{"compound": "Ba2Mg4AlGe3", "space_group": "P-4m2", "method": "r²SCAN", "ρλ product along the least favorable axis [×10⁻¹⁶ Ω m²]": 196}